Computed values

r²SCAN, harmonic gives YSnSi in Cmcm (element: Sn) a lowest optical phonon at Γ (negative if imaginary) by r2SCAN of 57 cm⁻¹, a highest phonon at Γ without the LO shift by r2SCAN of 363 cm⁻¹, a lowest phonon among the waves that double the cell (negative if imaginary) by r2SCAN of 41 cm⁻¹, a most imaginary phonon (negative, or 0 if there is none) by r2SCAN of 0 cm⁻¹, a top of the phonon spectrum by r2SCAN of 363 cm⁻¹ and a mean phonon frequency by r2SCAN of 165 cm⁻¹.
phonons at Γ and the response to a field (r²SCAN+rVV10) predicts that LuSc5Au6Sb8 in I-4 (temperature: 600, bands: hse06, carriers: electrons, doping: 19) has a static permittivity, as AMSET was given it of 37.8 and a polar phonon's effective energy of 17 meV.
DFT (r2SCAN) gives aluminium sulfide in Imm2 a volume of 21.9 Å³/atom.
DFT (r2SCAN) predicts that Zr5ReOs4 in C2/m has a plasma energy in r2SCAN of 5.38 eV, a resistivity at 300 K of a square wire 8 nm wide in r2SCAN of 21.7 μΩ cm, a phonon-limited resistivity at 77 K by Ziman's formula of 0.45 μΩ cm, a Drude lifetime of the electrons at 300 K in r2SCAN of 55.4 fs, a rise of the phonon-limited resistivity with temperature at 300 K in r2SCAN of 0.365 % per K and a ratio of the highest to the lowest resistivity by direction in r2SCAN of 1.08.
hybrid DFT (HSE06) predicts that InGaSe2 in R3m has a calculated band gap of 1.27 eV.
DFT (r2SCAN) predicts that a Ta9Os8AuSn3Sb6(0001) slab in P31m (remark: may be polar) has a surface energy of 1.90 J/m2.
hybrid DFT (HSE06) gives Ca2Sn3O8 in R-3m a calculated least direct gap of 4.38 eV.
hybrid DFT (HSE06) gives Ti2GeO6 in P42/mnm a calculated band gap of 2.98 eV.
DFT (r2SCAN) gives a BiZnO3(10-14) slab in R3 a surface energy of 0.59 J/m2.
Boltzmann equation in PET-MAD, on a structure that the potential relaxed and DFT didn't predicts that Zn2InGe2N5 in C2221 (temperature: 300, grain: 20) has a mean lattice thermal conductivity at 300 K by the Boltzmann equation in a learned potential of 39.52 W/(m K), a lattice thermal conductivity in its best direction at 300 K by the Boltzmann equation in a learned potential of 42.60 W/(m K), a lattice thermal conductivity in its worst direction at 300 K by the Boltzmann equation in a learned potential of 34.83 W/(m K), a ratio of the best direction's lattice thermal conductivity to the worst's at 300 K by the Boltzmann equation in a learned potential of 1.22, a mean lattice thermal conductivity with one isotope of each element at 300 K by the Boltzmann equation in a learned potential of 41.86 W/(m K) and a mean width of the phonons, as a share of their frequency, at 300 K by the Boltzmann equation in a learned potential of 0.65 %.
r²SCAN+rVV10 gives ordered Zr0.5Ti0.5O2 in P2/c a magnetic moment of 0.00 μB/atom.
DFT (r2SCAN) gives PaNbO5 in C2/m a density of 5.92 g/cm³, an energy above competing phases of 69 meV/atom and a cohesive energy of 7.17 eV/atom.
r²SCAN+U predicts that NiSn(BO3)2 in R-3 has a volume of 9.5 Å³/atom.
r²SCAN, for the best-conducting or the mean polarisation gives MnCo2Ga4 in P4/mmm (remark: above a zero of ε1 at 0.32 eV that is too damped to count) an energy of the lowest plasmon for the best-conducting or the mean polarisation of 16.31 eV.
In experiments on Fe0.75Rh0.25 (alloy), the saturation moment per atom is 2.39 μB (0 K). DFT (r2SCAN) gives Fe3Rh in Fm-3m a largest atomic moment of 3.12 μB, a magnetisation of 2.22 T, a size of the spin polarisation at Fermi level of 36 % and a lead of parallel spins over the best other order of 231 meV per magnetic atom.
r²SCAN+rVV10 predicts that Cs3Ga2Sb3 in P-62m has a density of 4.62 g/cm³, an energy above competing phases of 55 meV/atom and a cohesive energy of 2.59 eV/atom.